Within DFT (r2SCAN), La2O2ClI (P4mm) is found to have a lowest Γ-point phonon frequency excluding acoustic modes (imaginary reported as negative) of 70.79 cm^-1, a lattice thermal conductivity (κxx + κyy + κzz)/3 at 300 K of 3.947 W/mK, a 300 K lattice thermal conductivity (LTC) transverse to the c axis of 5.441 W/mK, a κph ∥ c at 300 K of 0.957 W/mK and a mean phonon thermal conductivity κph at 300 K, excluding phonon-isotope scattering of 3.959 W/mK.
Ti4Al3 (P6/mmm) (+3% shear strain between [1-100] and [0001]) was studied in EAM (force field) (remark: doubtful: it relaxed to a cell whose proportions differ from the given one's by over 8%), where its lowest Γ-point phonon frequency excluding acoustic modes (imaginary reported as negative) equals 138.9 cm^-1.
TaSnSSe3 (P3m1) (+3% shear strain between [11-20] and [1-100]) was studied in r2SCAN+D3(BJ), where its lowest Γ-point phonon frequency excluding acoustic modes (imaginary reported as negative) equals 22.05 cm^-1.
Lu6Al2O (Fm-3m) was studied in HSE03, where its lowest Γ-point phonon frequency excluding acoustic modes (imaginary reported as negative) equals 35.06 cm^-1.
Within DFT (PBEsol), BaSr5SPo3Te2 (Cm) is found to have a lowest Γ-point phonon frequency excluding acoustic modes (imaginary reported as negative) of 36.42 cm^-1.
Within DFT (r2SCAN), EuAgSeF (P4/nmm) is found to have a lowest Γ-point phonon frequency excluding acoustic modes (imaginary reported as negative) of 41.35 cm^-1.
Ca2AlGeP (P2_1/m) was studied in DFT (r2SCAN), where its lowest Γ-point phonon frequency excluding acoustic modes (imaginary reported as negative) equals 66.36 cm^-1, its lattice thermal conductivity (κxx + κyy + κzz)/3 at 300 K equals 2.298 W/mK and its mean phonon thermal conductivity κph at 300 K, excluding phonon-isotope scattering equals 2.321 W/mK.
wolframite nickel(II) tungstate (+1.5% biaxial strain in the (010) plane) was studied in MACE-MPA-0 (machine-learned potential) (remark: not the ground state), where its lowest Γ-point phonon frequency excluding acoustic modes (imaginary reported as negative) equals 102.3 cm^-1.
Within PET-OMat-S (machine-learned potential), Cu2Ga2Sn (P-3m1) is found to have a lowest Γ-point phonon frequency excluding acoustic modes (imaginary reported as negative) of 61.86 cm^-1.
monoclinic AlNbO4 (C2/m) (+3% uniaxial strain along [010], other dimensions held) was studied in DFT (r2SCAN), where its lowest Γ-point phonon frequency excluding acoustic modes (imaginary reported as negative) equals 107.7 cm^-1, its average electronic part of the relative permittivity equals 3.912 and its directionally averaged long-wavelength refractive index equals 1.978.
Ga9NAs8 (P31m) (+0.8% biaxial strain in the (10-10) plane) was studied in PET-MAD-S 1.6+D3(BJ) (machine-learned potential), where its lowest Γ-point phonon frequency excluding acoustic modes (imaginary reported as negative) equals 58.84 cm^-1.
B2 rhodium aluminide (Pm-3m) (+1% biaxial strain in the (111) plane) was studied in PET-OMat-S (machine-learned potential), where its lowest Γ-point phonon frequency excluding acoustic modes (imaginary reported as negative) equals 255.7 cm^-1.